Simulation summary

HSE06 gives Fe5CoPd2Ni2 in P4/mmm (-2% biaxial strain in the (001) plane) (remark: doubtful: the cell isn't fully relaxed) an atomic volume of 12.8 Å³/atom.
Measurements on unstrained AgAlSe2 (chalcopyrite, I-42d) find a refractive index of 2.47. HSE03 gives chalcopyrite AgAlSe₂ (+1% [001] uniaxial strain) a photon energy at which the absorption coefficient reaches 10 μm⁻¹ of 3.574 eV, a reflectance at 589 nm of 20.61 %, a refractive index n (λ = 589 nm) of 2.663, an absorption index k at 589 nm of 0.012, a refractive index n (λ = 193 nm) of 2.375 and an absorption index k at 193 nm of 1.470.
HSE06+D3(BJ) predicts that C₈H₁₈N₂Te₄ in C2/m, No. 12 (+1.5% isotropic strain within the (100) plane) has a calculated E_g of 1.31 eV.
rVV10 gives CH7P7O4 in Pc (-1% biaxial strain in the (100) plane) an atomic volume of 14.5 Å³/atom.
GGA-PBEsol predicts that Ti6NbAl5 in Cmmm has a DOS near E_F (about ±0.4 eV) of 0.876 states/eV per atom.
r2SCAN+D3(BJ) predicts that AsO₂ in Pmna, No. 53 (external pressure of 3 GPa) has a maximum first-shell bond length around arsenic of 1.819 Å and a volume change of -4.130 %.
GGA-PBEsol predicts that Lu6CN2 in C2/m has a lowest q = 0 optical phonon frequency ν_opt (minus sign if imaginary) of 87.29 cm⁻¹.
PET-MAD-S 1.6 (machine-learned potential) predicts that CsPH in C2/m has a lowest q = 0 optical phonon frequency ν_opt (minus sign if imaginary) of 43.55 cm⁻¹.